Compound, System, Functional, Remark, Result
aqueous Al-N bond-breaking reaction between HCl and the [Al(OH)3-NH2]⁻ cluster model of AlN in caustic solution, "3 further explicit waters, etchant at 1 mol/L, its parts already together, a path on which the metal first binds the new group", r2SCAN-D4/SMD//B3LYP-D4, this method missed its lab check; includes the metal's uptake of water; the metal may hold too few waters, Gibbs energy change ΔG for forming the prereaction complex from the separated reactants at 25 °C -108.8 kJ mol⁻¹; free energy of the Al–Cl bond-forming transition state TS1 relative to the isolated reactants at 25 °C -98.5 kJ mol⁻¹; Gibbs energy with respect to the infinitely separated reactants of the intermediate with the bond intact and a new group other than water coordinated to the metal at 25 °C -105.4 kJ mol⁻¹; Gibbs free energy of TS2 (Al–N bond cleavage) relative to the separated reactants at 25 °C -66.6 kJ mol⁻¹; free energy of the product complex with respect to the isolated reactants at 25 °C -88.6 kJ mol⁻¹
aqueous-phase OH⁻-induced scission of the silicon–nitrogen bond in SiH3-NHSiH3 (a cluster representing hydrogen-rich nitride or polysilazane), "3 further explicit waters, etchant at 1 mol/L, associative path", LC-ωPBE-D3(BJ)/SMD//B3LYP-D4, this method missed its lab check, Gibbs energy change ΔG for forming the prereaction complex from the separated reactants at 25 °C 34.9 kJ mol⁻¹; free energy of the Si–O bond-forming transition state TS1 relative to the isolated reactants at 25 °C 48.3 kJ mol⁻¹; free energy of the adduct intermediate relative to the isolated reactants at 25 °C 23.2 kJ mol⁻¹; free energy of the second transition state (Si–N bond breaking and hydrogen transfer) with respect to the isolated reactants at 25 °C 41.8 kJ mol⁻¹; free energy of the product complex with respect to the isolated reactants at 25 °C -24.3 kJ mol⁻¹
Si–O bond cleavage in SiF3-OSi(OH)3 (a cluster model of SiO2) by NH3 in aqueous solution, "3 further explicit waters, etchant at 1 mol/L, associative path", PBE0-D3(BJ)/SMD//B3LYP-D4, this method missed its lab check, "Gibbs energy change ΔG for forming the prereaction complex from the separated reactants at 25 °C 7.8 kJ mol⁻¹; free energy of the Si–N bond-forming transition state TS1 relative to the isolated reactants at 25 °C 27.6 kJ mol⁻¹; ΔG(INT1, adduct) at 25 °C relative to separated reactants -16.2 kJ mol⁻¹; Gibbs free energy of TS2 (Si–O bond formation) relative to the separated reactants at 25 °C 13.5 kJ mol⁻¹; G_rel of intermediate 2 (adduct, 25 °C, reference: reactants at infinite separation) -8.4 kJ mol⁻¹; Int3 adduct free energy vs. free reactants (25 °C) 17.9 kJ mol⁻¹"
In–N bond cleavage in In(OH)2(H2O)-NHIn(OH)2(H2O) (a cluster model of InN) by H3PO4 in aqueous solution, "3 further explicit waters, etchant at 1 mol/L, a path on which the metal first binds the new group", ωB97M-V/C-PCM//B3LYP-D4, "this method missed its lab check; includes the metal's uptake of water; the metal may hold too few waters; forms with a further bridge, which can be much lower, were left out", "Gibbs energy change ΔG for forming the prereaction complex from the separated reactants at 25 °C -72.8 kJ mol⁻¹; free energy of the In–O bond-forming transition state TS1 relative to the isolated reactants at 25 °C -42.9 kJ mol⁻¹; ΔG(INT1) at 25 °C relative to separated reactants (scissile bond intact, incoming non-water ligand coordinated to the metal) -97.9 kJ mol⁻¹; Gibbs free energy of TS2 (In–O bond formation) relative to the separated reactants at 25 °C -65.6 kJ mol⁻¹; relative Gibbs energy ΔG of INT2 (bond uncleaved, incoming non-water group bound to the metal, 25 °C, separated reactants as zero) -93.3 kJ mol⁻¹; G(TS3, In-N breaking + H transfer) − G(separated reactants) at 25 °C -15.1 kJ mol⁻¹"
"silicon nitride wet-etch step in which water, aided by H3PO4, cleaves the Si-N bond of the model cluster Si(NHSiH3)2(OH)-NHSiH3 in aqueous solution", "3 further explicit waters, etchant at 1 mol/L, associative path", ωB97M-V/SMD//B3LYP-D4, this method missed its lab check, "Gibbs energy change ΔG for forming the prereaction complex from the separated reactants at 25 °C 34.7 kJ mol⁻¹; free energy of the Si–O bond-forming transition state TS1 relative to the isolated reactants at 25 °C 45.4 kJ mol⁻¹; ΔG(INT1, adduct) at 25 °C relative to separated reactants 21.4 kJ mol⁻¹; Gibbs free energy of the second transition state (H transfer) relative to the separated reactants at 25 °C 30.6 kJ mol⁻¹; G_rel of intermediate 2 (adduct, 25 °C, reference: reactants at infinite separation) 11.4 kJ mol⁻¹; G_rel of the 3rd TS (Si-O bond-forming step, T = 25 °C, zero at separated reactants) 54.1 kJ mol⁻¹"
aqueous cleavage of the Si-N bond of Si(OSi(OH)3)(OH)2-NHSiH3 (a cluster model of nitride with silica on it) by water (helped by H3PO4), "3 further explicit waters, etchant at 1 mol/L, associative path", ωB97M-V/SMD//B3LYP-D4, this method missed its lab check, Gibbs energy change ΔG for forming the prereaction complex from the separated reactants at 25 °C 15.7 kJ mol⁻¹; free energy of the Si–O bond-forming transition state TS1 relative to the isolated reactants at 25 °C 39.1 kJ mol⁻¹; free energy of the adduct intermediate relative to the isolated reactants at 25 °C 23.1 kJ mol⁻¹; free energy of the second transition state (Si–N bond breaking and hydrogen transfer) with respect to the isolated reactants at 25 °C 37.2 kJ mol⁻¹; free energy of the product complex with respect to the isolated reactants at 25 °C -38.0 kJ mol⁻¹
H3O⁺-assisted hydrolysis of Si(CH3)(OH)2–NHSiH3 (a cluster mimicking SiCN) at the Si–N bond in water, "3 further explicit waters, etchant at 1 mol/L, associative path", ωB97M-V/SMD//B3LYP-D4, this method missed its lab check, Gibbs energy change ΔG for forming the prereaction complex from the separated reactants at 25 °C 21.0 kJ mol⁻¹; free energy of the Si–O bond-forming transition state TS1 relative to the isolated reactants at 25 °C 39.7 kJ mol⁻¹; free energy of the adduct intermediate relative to the isolated reactants at 25 °C 24.5 kJ mol⁻¹; free energy of the second transition state (Si–N bond breaking and hydrogen transfer) with respect to the isolated reactants at 25 °C 40.7 kJ mol⁻¹; free energy of the product complex with respect to the isolated reactants at 25 °C -31.3 kJ mol⁻¹
hydrolytic B-O cleavage of B(OH)2-OSi(OH)3 (a cluster representing borosilicate glass) by aqueous acid (H3O⁺), "3 further explicit waters, etchant at 1 mol/L, associative path", r2SCAN-D4/SMD//B3LYP-D4, "this method missed its lab check; probably too high, as the hydronium must stay beside the bond", "Gibbs energy change ΔG for forming the prereaction complex from the separated reactants at 25 °C 25.5 kJ mol⁻¹; free energy of the B–O bond-forming transition state TS1 relative to the isolated reactants at 25 °C 52.5 kJ mol⁻¹; ΔG(INT1, adduct) at 25 °C relative to separated reactants 46.9 kJ mol⁻¹; G_rel of intermediate 2 (adduct, 25 °C, reference: reactants at infinite separation) 57.9 kJ mol⁻¹; G(TS3, B-O breaking + H transfer) − G(separated reactants) at 25 °C 69.9 kJ mol⁻¹; free energy of the product complex with respect to the isolated reactants at 25 °C 29.6 kJ mol⁻¹"
Si–O bond cleavage in the low-k organosilicate cluster model Si(OSiH3)2(CH3)–OSiH3 by HF with HCl in aqueous solution, "3 further explicit waters, etchant at 1 mol/L, its parts already together, associative path", ωB97M-V/SMD//B3LYP-D4, this method missed its lab check, "Gibbs energy change ΔG for forming the prereaction complex from the separated reactants at 25 °C 30.5 kJ mol⁻¹; Gibbs free energy of the first transition state (Si-F bond formation and 3 H transfers) relative to the separated reactants at 25 °C 75.4 kJ mol⁻¹; ΔG(INT1, adduct) at 25 °C relative to separated reactants 53.0 kJ mol⁻¹; G_rel of intermediate 2 (adduct, 25 °C, reference: reactants at infinite separation) 53.9 kJ mol⁻¹; free energy of the product complex with respect to the isolated reactants at 25 °C 17.4 kJ mol⁻¹"
aqueous cleavage of the Si-O bond of Si(OH)-O at a bridgehead of the cage Si(OSiH2O)3SiH (a cluster model of SiO2) by F⁻, "3 further explicit waters, etchant at 1 mol/L, associative path", ωB97M-V/C-PCM//B3LYP-D4, this method missed its lab check, Gibbs energy change ΔG for forming the prereaction complex from the separated reactants at 25 °C 20.9 kJ mol⁻¹; free energy of the Si–F bond-forming transition state TS1 relative to the isolated reactants at 25 °C 48.0 kJ mol⁻¹; free energy of the adduct intermediate relative to the isolated reactants at 25 °C 18.0 kJ mol⁻¹; Gibbs free energy of TS2 (Si–O bond cleavage) relative to the separated reactants at 25 °C 49.1 kJ mol⁻¹; free energy of the product complex with respect to the isolated reactants at 25 °C 17.4 kJ mol⁻¹
aqueous Ge–H oxidation reaction between CH3C(O)OOH and the Ge(GeH3)3-H cluster model of Ge, "3 further explicit waters, etchant at 1 mol/L, one-step oxidation", LC-ωPBE-D3(BJ)/SMD//B3LYP-D4, this method missed its lab check, "Gibbs energy change ΔG for forming the prereaction complex from the separated reactants at 25 °C 15.5 kJ mol⁻¹; ΔGTS vs. isolated reactants (Ge–O + H–O formation, Ge–H + O–O scission, T = 25 °C) 135.0 kJ mol⁻¹; free energy of the product complex with respect to the isolated reactants at 25 °C -343.4 kJ mol⁻¹"
breaking of the B–O bond in the [B(OH)3-OSiH3]⁻ cluster model of borosilicate glass by aqueous HF2⁻, "3 further explicit waters, etchant at 1 mol/L, dissociative path", ωB97M-V/C-PCM//B3LYP-D4, this method missed its lab check; continuum solvation is poor at so high a charge, "Gibbs energy change ΔG for forming the prereaction complex from the separated reactants at 25 °C 14.8 kJ mol⁻¹; Gibbs energy of the first transition state relative to the separated reactants (B-O breaks and H transfer, 25 °C) 38.7 kJ/mol; ΔG of INT relative to isolated reactants at 25 °C (bond broken, vacated site empty) -2.6 kJ mol⁻¹; Gibbs free energy of TS2 (B–F bond formation) relative to the separated reactants at 25 °C 32.9 kJ mol⁻¹; free energy of the product complex with respect to the isolated reactants at 25 °C 5.8 kJ mol⁻¹"